crystal; space group; case; method; remark; isotropic part of the zinc-67 hyperfine coupling [MHz]; b(⁶⁷Zn) (hyperfine convention A∥ = a + 2b) [MHz]
wurtzite ZnO; P6_3mc; Cu_Zn–V_Zn, charge -2, spin 1/2, about Cs symmetry, nucleus: Zn with 4 O at 1.94 to 1.97 Å, 3.29 Å from the atom with the most spin; hybrid DFT (HSE06); the isotropic part lacks core polarization; -1.21; 0.19
InGaZnO4; P2/m; Sn on In's site next to Zn on Ga's site, Ga and Zn ordered in rows, charge +1, spin 1/2, on the In site with 6 O at a mean 2.19 Å, about Cs symmetry, nucleus: Zn with 4 O at 1.97 Å, part of the defect, 2.52 Å from the atom with the most spin; r2SCAN on HSE06 geometries; the isotropic part lacks core polarization; -18.0; 3.76